r2SCAN on HSE06 geometries predicts that the carbon-gold pair (C_Si–Au_Si) in c-elemental silicon (charge 0, spin 1/2, about Cs symmetry, nucleus: Si with 3 Si at 2.34 to 2.40 Å and 1 Au at 2.47 Å, 3.75 Å from the atom with the most spin, mean of 2 alike) (remark: the isotropic part lacks core polarization) has an isotropic HFCC of ²⁹Si of -35.3 MHz and a ²⁹Si anisotropic HFCC A_aniso (A∥ = A_iso + 2A_aniso) of -6.96 MHz.
r2SCAN on HSE06 geometries predicts that the gallium-boron pair (Ga_Si–B_Si) in quartz (silicon(IV) oxide) (P3221) (charge -1, spin 1/2, about C1 symmetry, nucleus: Si with 4 O at 1.60 to 1.62 Å, 3.56 Å from the atom with the most spin) (remark: the isotropic part lacks core polarization) has an isotropic HFCC of ²⁹Si of 4.20 MHz and a ²⁹Si anisotropic HFCC A_aniso (A∥ = A_iso + 2A_aniso) of -0.54 MHz.
HSE06 predicts that Mn on Si's site in β-Si3N4 (P63/m) (charge 0, spin 3/2, about Cs symmetry, nucleus: Si with 4 N at 1.72 to 1.74 Å, 3.07 Å from the atom with the most spin) (remark: the isotropic part lacks core polarization) has an isotropic HFCC of ²⁹Si of -2.61 MHz and a ²⁹Si anisotropic HFCC A_aniso (A∥ = A_iso + 2A_aniso) of -0.61 MHz.
HSE06 predicts that a fluorine dopant on a carbon site in 4H-carborundum (P63mc) (4H polytype, charge +2, spin 1/2, on the quasi-cubic site of C, about Cs symmetry, nucleus: Si with 4 C at 1.88 to 1.89 Å, 3.14 Å from the atom with the most spin) (remark: this charge is never the stable one; the isotropic part lacks core polarization) has an isotropic HFCC of ²⁹Si of -108 MHz and a ²⁹Si anisotropic HFCC A_aniso (A∥ = A_iso + 2A_aniso) of -1.19 MHz.